DFT results

Crystal; Space group; Method; Result
monoclinic UCuRbSe₄; P2₁/m; r²SCAN+rVV10; magnetization M 0.2 μB/atom
triclinic TiInF₆; P1̄; r²SCAN+U; formation enthalpy -3.2 eV per atom
cubic CuPt₆Co; Fm3̄m; r2SCAN; formation enthalpy -0.1 eV per atom
rhombohedral Ce₃LaK₄S₈; R3̄m; r²SCAN+rVV10; J_s 0.078 T
monoclinic Al₂GaZn₈; C2/m; r2SCAN; "intraband plasma frequency 10.27 eV; √⟨v_F²⟩ 14.8 ×10⁵ m/s; ρλ 7.14 ×10⁻¹⁶ Ω m²; minimum plasma frequency 9.55 eV; highest plasma frequency ω_p in any direction 10.80 eV; ρ_0λ along the best axis 6.45 ×10⁻¹⁶ Ω m²"
tetragonal Mg(BC₄N₄)₂·2H₂O; I4̄2d; r²SCAN+rVV10; formation enthalpy -0.2 eV per atom
orthorhombic Ta₂ZrC₂; Immm; r2SCAN; "reflectance at 450 nm 48 %; reflectance at 550 nm 46 %; reflectance at 633 nm 46 %; reflectance at 650 nm 46 %"
monoclinic GaSO₅H; C2/c; r²SCAN shifted to the HSE06 gap; "n(0) 1.66; high-frequency dielectric constant 2.74; index of refraction at 589 nm 1.67; optical anisotropy Δn in the long-wavelength limit 0.028; birefringence (λ = 589 nm) 0.027; Abbe value 79"